trigonal B3P2As (space group P3m1); PET-OMat-S (machine-learned potential); V/N: 12 A^3/atom